Computed values

Q: What does RPBE//rev-vdW-DF2 give for SiH2I adsorbed on Si-terminated NbSi2(10-12) precovered with 9.1 Cl per nm² (1.53 nm² cell) (remark: the same calculation in rev-vdW-DF2 missed its lab check on clean surfaces; the surface itself rearranges; the layer rearranges into a higher form than its reference, and a lower one may exist; a bond is so stretched that an adsorbate may be little more than its pieces; the layer has a lower arrangement that the search missed; the search may have missed a lower arrangement of the layer; may include a further rebuilding of the surface; the clean surface was searched harder than the layer)?
A: The adsorption energy relative to that on the clean surface (positive = destabilized) is 1.32 eV.

Task: estimate the HSE06 hybrid DFT result for Er on Ge's site in alpha-GeSe (Pnma) (with the pure elements as reservoirs) (remark: the guest's 4f shell is frozen; not checked against measurements).
Answer: defect formation energy E^f for a mid-gap Fermi level -3.52 eV, defect charge state q (E_F at midgap) 1 e and formation energy E_f of the defect with charge +1 for a Fermi level at the top of the valence band -4.21 eV

Q: What does r2SCAN ΔSCF on r2SCAN+rVV10 geometries give for a surface Zr atom (bonded to 6 O, and to N of the adsorbate; 1.4 Å below the adsorbate-free surface's top heavy atom; one of 2 alike) beside intact adsorbed benzotriazole on bare monoclinic ZrO2(-111) (coverage 0.75 per nm²) (remark: its lab check passed, but had no case like this; less sure for a transition metal in a compound)?
A: The Zr 3d5/2 CLS relative to the substrate component is 0.07 eV, the ΔBE_initial(Zr 3d5/2) vs. substrate peak is 0.04 eV and the Zr 3d5/2 final-state shift vs. the substrate line is 0.03 eV.

Task: estimate the PW6B95-D3(BJ)//ωB97X-D3(BJ) result for the vapor-phase protonolysis of Al(CH₃CH(CH₃)O)(CH₃)₂ with CH₃OH, yielding Al(CH₃CH(CH₃)O)(CH₃O)(CH₃) + CH₄.
Answer: ΔH_r(T = 298 K) -140.5 kJ mol⁻¹